First-principles data

We ran DD-PBE0 on HSE06 geometries on a Li–Ga defect pair (Li_Mg–Ga_Mg) in rock-salt MgO (charge -1, spin 1/2, about C2v symmetry, nucleus: Mg with 6 O at 2.05 to 2.11 Å, 4.23 Å from the atom with the most spin, mean of 2 alike) (remark: this charge is never the stable one; the isotropic part lacks core polarization) and found that its isotropic HFCC of magnesium-25 is -6.32 MHz and its b(²⁵Mg) = (A∥ − a)/2 is -0.33 MHz.